Simulation summary

| Crystal | Symmetry | Method | Mean interband ε2 from 800 to 2500 nm |
|---|---|---|---|
| Sc2Rh5Ga | Pbam, No. 55 | DFT (r2SCAN) | 50 |
| Zr9S2 | I41/amd, No. 141 | DFT (r2SCAN) | 48 |
| CaRu2GeAs | I4mm, No. 107 | DFT (r2SCAN) | 15 |
| LaTiP2 | R-3m, No. 166 | DFT (r2SCAN) | 13 |
| Sc3Zr2Sb3 | P63/mcm, No. 193 | DFT (r2SCAN) | 28 |
| Y2RhBi | P21/m, No. 11 | r2SCAN+rVV10 | 26 |
| TmRu2Si2 | I4/mmm, No. 139 | DFT (r2SCAN) | 23 |
| PdAuAl | P-1, No. 2 | DFT (r2SCAN) | 33 |
| Y3Pt4Si4 | Immm, No. 71 | DFT (r2SCAN) | 13 |
| La3HfP4 | Cmmm, No. 65 | DFT (r2SCAN) | 2.1 |
| Y2GaSn2 | C2/m, No. 12 | DFT (r2SCAN) | 29 |
| Ba2Au3InBi4 | P-4m2, No. 115 | r2SCAN+rVV10 | 23 |
| Y2MgGeC | P4/mmm, No. 123 | DFT (r2SCAN) | 16 |
| Y2Pt3GaGe4 | P-4m2, No. 115 | DFT (r2SCAN) | 29 |
| Y3PtGa3Sn2 | P-62m | DFT (r2SCAN) | 20 |
| La3AgIn3Ge2 | P-62m, No. 189 | DFT (r2SCAN) | 39 |
| BaMg4Sn2 | P42/mnm, No. 136 | DFT (r2SCAN) | 29 |
| Y2GaSn | P21/m, No. 11 | DFT (r2SCAN) | 18 |
| Y3Co4Al12 | P63/mmc | DFT (r2SCAN) | 27 |
| Sc2Rh2Ga | Immm, No. 71 | DFT (r2SCAN) | 29 |
| BaMg2NiZn | P4/mmm | DFT (r2SCAN) | 11 |
| ScMnRu2C | P4/mmm, No. 123 | DFT (r2SCAN) | 27 |
| YMgAl2 | P4/mmm, No. 123 | DFT (r2SCAN) | 20 |
| Sc8C3O3N | R-3m | DFT (r2SCAN) | 6.4 |